First-principles data

* ordered Mg0.5Zn0.5Pd [P4/mmm]: DFT-PBEsol resistivity of a square wire of width 8 nm at 300 K 12.8 μΩ cm
* UV2O8 [Pban]: r²SCAN+rVV10 (remark: without LO-TO splitting) top zone-centre optical mode 981 cm-1
* NaZn2ReN4 [P-1]: DFT-r2SCAN crystal density 6.29 g/cm³, cohesive energy 4.06 eV per atom
* UCoNi2B2 [Cmmm]: DFT-r2SCAN largest local moment 1.98 Bohr magnetons, magnetisation μ_0M 0.68 T, modulus of the electron spin polarization P(E_F) 48 %, FM stabilisation energy against the most favourable competing order 31.1 meV per magnetic atom
* SrIrP [I4_1md]: DFT-r2SCAN atomic volume 20.8 A^3/atom
* perovskite LiNiH3: DFT-r2SCAN intrinsic resistivity at 300 K 3.6 μΩ cm
* Zr5Ge3B [P6_3/mcm]: PBEsol, quasi-harmonic to first order α_a at 300 K (PBEsol) 6.5 ppm/°C, b-axis coefficient of thermal expansion α_b at 300 K calculated with PBEsol 6.5 ppm/°C, PBEsol thermal expansion coefficient of lattice parameter c at T = 300 K 9.5 ppm/°C
* CrThGeO7 [R3m]: r²SCAN, of the electrons alone, at long wavelengths refractive index n 1.672, double refraction 0.031
* foordite SnNb2O6: a learned potential, quasi-harmonic to first order, on a structure that the potential relaxed and DFT didn't MLIP-predicted CLTE at T = 300 K, averaged over the three axes 5.9 ppm/°C, average linear CTE (300–1000 K, MLIP) 6.9 ppm/°C, Grüneisen parameter γ at 300 K (MLIP) 0.77, α_V K_T (300 K, ML potential) 1.93 MPa/K
* Ba2CrSe2Br2 [I4/mmm]: r²SCAN+rVV10 electron density-of-states effective mass 2.27 m_e, electron effective mass in the lightest direction 0.48 m_e, vertical energy gap from the conduction band edge to the next band up 1.05 eV, DOS effective mass m_d* for holes 4.38 m_e, minimum eigenvalue of the hole effective-mass tensor 1.64 m_e, effective hole mass m_h* along the direction of largest mass 2.89 m_e
* Li2CuSiP [Amm2]: DFT-r2SCAN net magnetic moment μ 0.00 μB per atom
* CsTl4Pb3 [R-3m]: DFT-r2SCAN net magnetic moment μ 0.00 μB per atom
* Th2PNF2 [P4/nmm]: DFT-r2SCAN atomic volume 17.5 A^3/atom
* AlVBPO8 [P2]: DFT-r2SCAN E_form -2.63 eV per atom
* ordered MnSe0.5S0.5 [R-3m], element: Mn: PBEsol+U+V (U and V by linear response) highest PBEsol+U+V on-site magnetic moment 4.43 Bohr magnetons
* alpha-ZrPt: DFT-r2SCAN E_form -1.21 eV per atom; vs observed: formation enthalpy -190 kJ/mol
* Mg2ZrS4 [Cmmm], gap: own, wavelength: 589, thickness: 500: r²SCAN with independent particles and LDA's gap, where absorption reaches 1 per μm (remark: by direct transitions alone, 0.10 eV above the indirect gap) photon energy at which the absorption coefficient reaches 1 μm⁻¹ 1.15 eV
* AcIr [Pnma]: DFT-r2SCAN net magnetic moment μ 0.00 μB per atom
* Ge4Te3I2 [Cm]: r²SCAN+D4 net magnetic moment μ 0.00 μB per atom
* NiCd4 [Im-3m]: DFT-r2SCAN phonon-limited resistivity at 300 K along the most conductive direction (r2SCAN) 22.81 μΩ cm, maximum-to-minimum directional resistivity ratio from the r²SCAN functional 1, r2SCAN electron-phonon resistivity at 77 K in the Ziman approximation 4.69 μΩ cm, temperature coefficient of the phonon-limited resistivity at 300 K in r2SCAN 0.35 % per K, Drude momentum relaxation time at T = 300 K calculated with r²SCAN 24.1 fs, ħω_p (r²SCAN) 2.98 eV
* LiZr2MoIn2 [P4/mmm]: DFT-r2SCAN calculated band-gap energy 0.00 eV
* Li2AgIn [F-43m]: DFT-PBEsol intrinsic resistivity at 300 K 7.7 μΩ cm
* Na2PdSe2 [Cmcm]: DFT-r2SCAN E_form -0.94 eV per atom
* cubic double perovskite Sr2GaSbO6: the Bethe-Salpeter equation (on r²SCAN's bands) lowest singlet exciton binding energy from the Bethe–Salpeter equation 0.213 eV
* NaBO2 [R-3c]: DFT-PBEsol static dielectric constant κ 7.6
* α-BeBr2: r²SCAN+rVV10, averaged at 300 K average hole effective mass 3.16 m_e
* ThTe3 [P2_1/m]: r²SCAN+rVV10 crystal density 7.15 g/cm³, decomposition energy (negative if stable) -24 meV per atom, cohesive energy 4.61 eV per atom; vs observed: density 7.4 g/cm³ (ZrSe3 type, monoclinic, measured density, direct density measurement)
* ScGa2 [Imma]: DFT-r2SCAN crystal density 5.77 g/cm³, decomposition energy (negative if stable) -17 meV per atom, cohesive energy 3.86 eV per atom, density of states at the Fermi energy 0.51 per eV per atom
* SnBrF [P4/nmm]: r²SCAN+rVV10 lowest Γ-point optical vibrational wavenumber -80 cm-1, highest optical phonon frequency for q → 0 including the nonanalytic term 355 cm-1
* Rb2CdO2 [Pbcn]: DFT-r2SCAN calculated Kane energy at the minimum direct band gap 0.62 eV
* NaCaN2 [Imm2]: DFT-r2SCAN crystal density 2.60 g/cm³, decomposition energy (negative if stable) 145 meV per atom
* GaHfF7 [Cmme]: DFT-r2SCAN E_form -3.52 eV per atom